TaWFe6(10-14) [R-3m] by DFT-r2SCAN → γ_surf 2.58 J m-2
LaFe3O6 [C2] by DFT-r2SCAN → noncollinear (NCL) energy gain ΔE vs. the lowest collinear (CL) state 11.5 meV per magnetic atom, non-collinear energy gain ΔE at fixed cell and atomic positions 11.5 meV per magnetic atom, energy lowering from the most stable planar or collinear to a non-coplanar spin structure 0.0 meV per magnetic atom, stabilisation energy of the lowest-energy order found (collinear or non-collinear) with respect to the candidate's own magnetic order 11.5 meV per magnetic atom, angle between moments on the nearest non-collinearly aligned neighbours 164 deg, net magnetic moment per magnetic atom with unconstrained spin directions 0.00 μ_B